| formula | symmetry | case | functional | result |
|---|---|---|---|---|
| Xe | R-3m | at 4 gigapascals | rVV10 | average volume per atom 41.3 Å³ per atom |
| GaCo3 | Cmcm | in the unit cell of Co3Si | PET-OMat-S (machine-learned potential) | bulk modulus 219 GPa |